| crystal | symmetry | theory | volume per atom [Å³/atom] |
|---|---|---|---|
| Sn2BaN2 | No. 166 | rev-vdW-DF2 | 20.2 |